First-principles data

Q: What does r2SCAN meta-GGA give for orthorhombic ordered InAs$_{0.5}$P$_{0.5}$ in No. 33?
A: The highest principal lattice thermal conductivity (LTC) at 300 K from an r2SCAN phonon BTE calculation is 37.13 W/mK.

Task: estimate the r2SCAN meta-GGA result for tetragonal CuGaGeTe$_4$ in No. 82 (temperature: 300).
Answer: highest principal lattice thermal conductivity (LTC) at 300 K from an r2SCAN phonon BTE calculation 5.67 W/mK, direction-averaged phonon thermal conductivity of the isotopically pure crystal at 300 K from the Boltzmann transport equation with r2SCAN 4.91 W/mK, four-phonon (4ph) share of scattering among the phonons responsible for heat transport at 300 K from the Peierls–Boltzmann equation in r2SCAN 9.2 %, mean free path above which phonons carry half of the heat at 300 K (Boltzmann transport, r²SCAN) 88.9 nm, BTE-calculated LTC along the a axis at 300 K using r2SCAN 4.38 W/mK and lattice contribution to the thermal conductivity along b at 300 K (Boltzmann transport, r2SCAN meta-GGA) 4.38 W/mK

Task: estimate the r2SCAN+rVV10 result for BeO in F-43m (temperature: 300, grain: 20).
Answer: highest principal lattice thermal conductivity (LTC) at 300 K from an r2SCAN phonon BTE calculation 470.58 W/mK, direction-averaged phonon thermal conductivity of the isotopically pure crystal at 300 K from the Boltzmann transport equation with r2SCAN 480.76 W/mK, four-phonon (4ph) share of scattering among the phonons responsible for heat transport at 300 K from the Peierls–Boltzmann equation in r2SCAN 5.0 %, mean free path above which phonons carry half of the heat at 300 K (Boltzmann transport, r²SCAN) 116.2 nm, BTE-calculated LTC along the a axis at 300 K using r2SCAN 470.58 W/mK and lattice contribution to the thermal conductivity along b at 300 K (Boltzmann transport, r2SCAN meta-GGA) 470.58 W/mK
Experimentally, BeO (bromellite, P63mc) has a thermal conductivity of 370 W/(m K) (in the basal plane).

Task: estimate the r2SCAN meta-GGA result for zircon-type ScPO$_4$ (temperature: 300).
Answer: highest principal lattice thermal conductivity (LTC) at 300 K from an r2SCAN phonon BTE calculation 22.03 W/mK, direction-averaged phonon thermal conductivity of the isotopically pure crystal at 300 K from the Boltzmann transport equation with r2SCAN 16.91 W/mK, four-phonon (4ph) share of scattering among the phonons responsible for heat transport at 300 K from the Peierls–Boltzmann equation in r2SCAN 7.0 %, mean free path above which phonons carry half of the heat at 300 K (Boltzmann transport, r²SCAN) 28.9 nm, BTE-calculated LTC along the a axis at 300 K using r2SCAN 14.31 W/mK and lattice contribution to the thermal conductivity along b at 300 K (Boltzmann transport, r2SCAN meta-GGA) 14.31 W/mK

Task: estimate the r2SCAN+rVV10 result for trigonal Be$_4$GeTe$_5$ in No. 156 (temperature: 300).
Answer: highest principal lattice thermal conductivity (LTC) at 300 K from an r2SCAN phonon BTE calculation 17.73 W/mK, direction-averaged phonon thermal conductivity of the isotopically pure crystal at 300 K from the Boltzmann transport equation with r2SCAN 15.43 W/mK, four-phonon (4ph) share of scattering among the phonons responsible for heat transport at 300 K from the Peierls–Boltzmann equation in r2SCAN 11.7 %, mean free path above which phonons carry half of the heat at 300 K (Boltzmann transport, r²SCAN) 52.7 nm, BTE-calculated LTC along the a axis at 300 K using r2SCAN 17.73 W/mK and lattice contribution to the thermal conductivity along b at 300 K (Boltzmann transport, r2SCAN meta-GGA) 17.73 W/mK

Task: estimate the r2SCAN meta-GGA result for orthorhombic Be$_2$GeO$_4$ in No. 58.
Answer: highest principal lattice thermal conductivity (LTC) at 300 K from an r2SCAN phonon BTE calculation 40.34 W/mK and phonon thermal conductivity divided by linear expansion coefficient at 300 K from r2SCAN 3.22 MW/m

Q: What does r2SCAN+rVV10 give for cubic ordered In$_{0.75}$Ga$_{0.25}$Sb in No. 215?
A: The highest principal lattice thermal conductivity (LTC) at 300 K from an r2SCAN phonon BTE calculation is 11.78 W/mK and the isotope effect P = κ$_{pure}$/κ$_{nat}$ − 1 on the lattice thermal conductivity at 300 K in vdW-corrected r2SCAN is 0.5 %.

Q: What does r2SCAN+rVV10 give for tetragonal CdInGaSnP$_4$ in No. 82 (temperature: 300)?
A: The highest principal lattice thermal conductivity (LTC) at 300 K from an r2SCAN phonon BTE calculation is 25.93 W/mK, the direction-averaged phonon thermal conductivity of the isotopically pure crystal at 300 K from the Boltzmann transport equation with r2SCAN is 26.61 W/mK, the four-phonon (4ph) share of scattering among the phonons responsible for heat transport at 300 K from the Peierls–Boltzmann equation in r2SCAN is 16.9 %, the mean free path above which phonons carry half of the heat at 300 K (Boltzmann transport, r²SCAN) is 399.5 nm, the BTE-calculated LTC along the a axis at 300 K using r2SCAN is 25.93 W/mK and the lattice contribution to the thermal conductivity along b at 300 K (Boltzmann transport, r2SCAN meta-GGA) is 25.93 W/mK.

Task: estimate the r2SCAN meta-GGA result for tetragonal Mg$_4$HgCd$_3$Zn$_4$As$_8$ in No. 80 (temperature: 300).
Answer: highest principal lattice thermal conductivity (LTC) at 300 K from an r2SCAN phonon BTE calculation 0.51 W/mK, direction-averaged phonon thermal conductivity of the isotopically pure crystal at 300 K from the Boltzmann transport equation with r2SCAN 0.48 W/mK, four-phonon (4ph) share of scattering among the phonons responsible for heat transport at 300 K from the Peierls–Boltzmann equation in r2SCAN 20.6 %, mean free path above which phonons carry half of the heat at 300 K (Boltzmann transport, r²SCAN) 26.2 nm, BTE-calculated LTC along the a axis at 300 K using r2SCAN 0.51 W/mK and lattice contribution to the thermal conductivity along b at 300 K (Boltzmann transport, r2SCAN meta-GGA) 0.51 W/mK

Task: estimate the r2SCAN meta-GGA result for Ti6Ga2O in Fm-3m.
Answer: highest principal lattice thermal conductivity (LTC) at 300 K from an r2SCAN phonon BTE calculation 12.89 W/mK

Q: What does r2SCAN+rVV10 give for AgMg2AlSe4 in I-42m?
A: The highest principal lattice thermal conductivity (LTC) at 300 K from an r2SCAN phonon BTE calculation is 2.66 W/mK.

Task: estimate the r2SCAN+rVV10 result for GeAsP in Pbam (temperature: 300).
Answer: highest principal lattice thermal conductivity (LTC) at 300 K from an r2SCAN phonon BTE calculation 38.30 W/mK, direction-averaged phonon thermal conductivity of the isotopically pure crystal at 300 K from the Boltzmann transport equation with r2SCAN 16.21 W/mK, four-phonon (4ph) share of scattering among the phonons responsible for heat transport at 300 K from the Peierls–Boltzmann equation in r2SCAN 7.0 %, mean free path above which phonons carry half of the heat at 300 K (Boltzmann transport, r²SCAN) 74.9 nm, BTE-calculated LTC along the a axis at 300 K using r2SCAN 5.02 W/mK and lattice contribution to the thermal conductivity along b at 300 K (Boltzmann transport, r2SCAN meta-GGA) 1.93 W/mK

Task: estimate the r2SCAN+rVV10 result for Si2Te3 in C2 (temperature: 300).
Answer: highest principal lattice thermal conductivity (LTC) at 300 K from an r2SCAN phonon BTE calculation 1.11 W/mK, direction-averaged phonon thermal conductivity of the isotopically pure crystal at 300 K from the Boltzmann transport equation with r2SCAN 0.90 W/mK, four-phonon (4ph) share of scattering among the phonons responsible for heat transport at 300 K from the Peierls–Boltzmann equation in r2SCAN 20.2 %, mean free path above which phonons carry half of the heat at 300 K (Boltzmann transport, r²SCAN) 38.6 nm, BTE-calculated LTC along the a axis at 300 K using r2SCAN 1.01 W/mK and lattice contribution to the thermal conductivity along b at 300 K (Boltzmann transport, r2SCAN meta-GGA) 1.11 W/mK

Q: What does r2SCAN+rVV10 give for monoclinic Te$_8$Se in No. 5 (temperature: 300)?
A: The highest principal lattice thermal conductivity (LTC) at 300 K from an r2SCAN phonon BTE calculation is 1.73 W/mK, the direction-averaged phonon thermal conductivity of the isotopically pure crystal at 300 K from the Boltzmann transport equation with r2SCAN is 1.20 W/mK, the four-phonon (4ph) share of scattering among the phonons responsible for heat transport at 300 K from the Peierls–Boltzmann equation in r2SCAN is 8.1 %, the mean free path above which phonons carry half of the heat at 300 K (Boltzmann transport, r²SCAN) is 21.0 nm, the BTE-calculated LTC along the a axis at 300 K using r2SCAN is 1.55 W/mK and the lattice contribution to the thermal conductivity along b at 300 K (Boltzmann transport, r2SCAN meta-GGA) is 0.91 W/mK.

Q: What does r2SCAN+rVV10 give for tetragonal Hg$_2$CdZnSe$_4$ in No. 121 (temperature: 300)?
A: The highest principal lattice thermal conductivity (LTC) at 300 K from an r2SCAN phonon BTE calculation is 0.83 W/mK, the direction-averaged phonon thermal conductivity of the isotopically pure crystal at 300 K from the Boltzmann transport equation with r2SCAN is 0.72 W/mK, the four-phonon (4ph) share of scattering among the phonons responsible for heat transport at 300 K from the Peierls–Boltzmann equation in r2SCAN is 43.4 %, the mean free path above which phonons carry half of the heat at 300 K (Boltzmann transport, r²SCAN) is 6.1 nm, the BTE-calculated LTC along the a axis at 300 K using r2SCAN is 0.83 W/mK and the lattice contribution to the thermal conductivity along b at 300 K (Boltzmann transport, r2SCAN meta-GGA) is 0.83 W/mK.

Task: estimate the r2SCAN meta-GGA result for tetragonal Zn$_6$GeO$_8$ in No. 111 (temperature: 300).
Answer: highest principal lattice thermal conductivity (LTC) at 300 K from an r2SCAN phonon BTE calculation 17.97 W/mK, direction-averaged phonon thermal conductivity of the isotopically pure crystal at 300 K from the Boltzmann transport equation with r2SCAN 18.22 W/mK, four-phonon (4ph) share of scattering among the phonons responsible for heat transport at 300 K from the Peierls–Boltzmann equation in r2SCAN 8.9 %, mean free path above which phonons carry half of the heat at 300 K (Boltzmann transport, r²SCAN) 133.0 nm, BTE-calculated LTC along the a axis at 300 K using r2SCAN 17.97 W/mK and lattice contribution to the thermal conductivity along b at 300 K (Boltzmann transport, r2SCAN meta-GGA) 17.97 W/mK

Task: estimate the r2SCAN meta-GGA result for tetragonal AlAsO$_4$ in No. 109.
Answer: highest principal lattice thermal conductivity (LTC) at 300 K from an r2SCAN phonon BTE calculation 31.06 W/mK

Task: estimate the r2SCAN meta-GGA result for cubic LiZrPtIn in No. 216 (temperature: 300).
Answer: highest principal lattice thermal conductivity (LTC) at 300 K from an r2SCAN phonon BTE calculation 8.74 W/mK, direction-averaged phonon thermal conductivity of the isotopically pure crystal at 300 K from the Boltzmann transport equation with r2SCAN 8.92 W/mK, four-phonon (4ph) share of scattering among the phonons responsible for heat transport at 300 K from the Peierls–Boltzmann equation in r2SCAN 8.7 %, mean free path above which phonons carry half of the heat at 300 K (Boltzmann transport, r²SCAN) 41.8 nm, BTE-calculated LTC along the a axis at 300 K using r2SCAN 8.74 W/mK and lattice contribution to the thermal conductivity along b at 300 K (Boltzmann transport, r2SCAN meta-GGA) 8.74 W/mK

Q: What does r2SCAN meta-GGA give for Cu2ZnSiSe4 in I-4 (temperature: 300)?
A: The highest principal lattice thermal conductivity (LTC) at 300 K from an r2SCAN phonon BTE calculation is 5.15 W/mK, the direction-averaged phonon thermal conductivity of the isotopically pure crystal at 300 K from the Boltzmann transport equation with r2SCAN is 5.07 W/mK, the four-phonon (4ph) share of scattering among the phonons responsible for heat transport at 300 K from the Peierls–Boltzmann equation in r2SCAN is 14.6 %, the mean free path above which phonons carry half of the heat at 300 K (Boltzmann transport, r²SCAN) is 143.8 nm, the BTE-calculated LTC along the a axis at 300 K using r2SCAN is 4.97 W/mK and the lattice contribution to the thermal conductivity along b at 300 K (Boltzmann transport, r2SCAN meta-GGA) is 4.97 W/mK.

Q: What does r2SCAN meta-GGA give for kesterite Cu$_2$ZnSiTe$_4$ (temperature: 300)?
A: The highest principal lattice thermal conductivity (LTC) at 300 K from an r2SCAN phonon BTE calculation is 7.81 W/mK, the direction-averaged phonon thermal conductivity of the isotopically pure crystal at 300 K from the Boltzmann transport equation with r2SCAN is 7.96 W/mK, the four-phonon (4ph) share of scattering among the phonons responsible for heat transport at 300 K from the Peierls–Boltzmann equation in r2SCAN is 13.5 %, the mean free path above which phonons carry half of the heat at 300 K (Boltzmann transport, r²SCAN) is 129.9 nm, the BTE-calculated LTC along the a axis at 300 K using r2SCAN is 7.81 W/mK and the lattice contribution to the thermal conductivity along b at 300 K (Boltzmann transport, r2SCAN meta-GGA) is 7.81 W/mK.

Q: What does r2SCAN meta-GGA give for β-LuBO$_3$ (temperature: 300)?
A: The highest principal lattice thermal conductivity (LTC) at 300 K from an r2SCAN phonon BTE calculation is 9.41 W/mK, the direction-averaged phonon thermal conductivity of the isotopically pure crystal at 300 K from the Boltzmann transport equation with r2SCAN is 9.00 W/mK, the four-phonon (4ph) share of scattering among the phonons responsible for heat transport at 300 K from the Peierls–Boltzmann equation in r2SCAN is 4.9 %, the mean free path above which phonons carry half of the heat at 300 K (Boltzmann transport, r²SCAN) is 51.7 nm, the BTE-calculated LTC along the a axis at 300 K using r2SCAN is 8.60 W/mK and the lattice contribution to the thermal conductivity along b at 300 K (Boltzmann transport, r2SCAN meta-GGA) is 8.60 W/mK.

Q: What does r2SCAN+rVV10 give for Cs2Cd3Te4 in P2/c?
A: The highest principal lattice thermal conductivity (LTC) at 300 K from an r2SCAN phonon BTE calculation is 0.60 W/mK.

Task: estimate the r2SCAN+rVV10 result for rhombohedral ordered Sn$_{0.5}$Ge$_{0.5}$Te in No. 160.
Answer: highest principal lattice thermal conductivity (LTC) at 300 K from an r2SCAN phonon BTE calculation 1.72 W/mK

Q: What does r2SCAN+rVV10 give for hexagonal AlTe in No. 194 (temperature: 300)?
A: The highest principal lattice thermal conductivity (LTC) at 300 K from an r2SCAN phonon BTE calculation is 24.46 W/mK, the direction-averaged phonon thermal conductivity of the isotopically pure crystal at 300 K from the Boltzmann transport equation with r2SCAN is 19.11 W/mK, the four-phonon (4ph) share of scattering among the phonons responsible for heat transport at 300 K from the Peierls–Boltzmann equation in r2SCAN is 14.6 %, the mean free path above which phonons carry half of the heat at 300 K (Boltzmann transport, r²SCAN) is 104.2 nm, the BTE-calculated LTC along the a axis at 300 K using r2SCAN is 24.46 W/mK and the lattice contribution to the thermal conductivity along b at 300 K (Boltzmann transport, r2SCAN meta-GGA) is 24.46 W/mK.